tetragonal niobium(IV) oxide (I4_1/a, No. 88), neutral H interstitial (H_i), 24-atom supercell / DFT (PBE) / largest shift of a host atom 0.321 Å
tetragonal BST 50/50 (I4mm, No. 107), neutral H interstitial (H_i), 30-atom supercell / DFT (PBEsol) / largest shift of a host atom 0.275 Å
orthorhombic Mo1 Si6 W2 (Fmmm, No. 69), neutral C interstitial (C_i), 27-atom supercell / DFT (PBE) / largest shift of a host atom 0.238 Å
fluorite-type cobalt disilicide (Fm-3m, No. 225), neutral Co self-interstitial (Co_i), 24-atom supercell / DFT (PBE) / largest shift of a host atom 0.096 Å